With transition-state theory on ωB97M-V//r2SCAN+rVV10 with a CCSD(T) cluster correction, we obtain for the reaction O-H* + O-Sb(OEt)2* → (O)2Sb(OEt)* + EtOH (later ligand exchange; following O-H* + Sb(OEt)3 → O-Sb(OEt)2* + EtOH; the grafted Sb is bonded to one O of the surface) on amorphous SiO2 with an areal OH density of 4.1 groups/nm² (slab model with a 1.45 nm² lateral cell) (remark: r2SCAN+rVV10 missed its lab check on barriers; one patch of a glass that a learned potential made) a log10 of the rate constant in s⁻¹ at 100 °C of 2.3, a log10 of the rate constant in s⁻¹ at 200 °C of 4.5, a log10 of the rate constant in s⁻¹ at 300 °C of 5.9 and a log10 of the rate constant in s⁻¹ at 400 °C of 6.9.